First-principles data

r2SCAN+rVV10 predicts that the point defect Cu(Cr) in MgCrPd₆ intermetallic (#47) (substituted fraction x = 1/4) has an electronic density of states near the Fermi level (within about 0.4 eV) of 0.910 states/eV per atom, a spin polarization near E_F of 7.44 %, a net magnetic moment of the simulation cell (spin only) of 3.324 Bohr magnetons and a maximum atom-resolved spin moment of 3.486 Bohr magnetons.
mTASK predicts that the point defect Cd(Zn) (site 3 of 3) in Zn₇Al intermetallic (#187) (substituted fraction x = 1/21) has an electronic density of states near the Fermi level (within about 0.4 eV) of 0.183 states/eV per atom.
r2SCAN meta-GGA gives the point defect Cu(Co) (site 1 of 4) in Co₇Ge₄ (cobalt germanide) (#187) (substituted fraction x = 1/21) an electronic density of states near the Fermi level (within about 0.4 eV) of 0.767 states/eV per atom, a spin polarization near E_F of -38.85 %, a net magnetic moment of the simulation cell (spin only) of 17.08 Bohr magnetons and a maximum atom-resolved spin moment of 1.621 Bohr magnetons.
r2SCAN meta-GGA predicts that SnSbAs2 (R3m) has an electronic density of states near the Fermi level (within about 0.4 eV) of 0.398 states/eV per atom.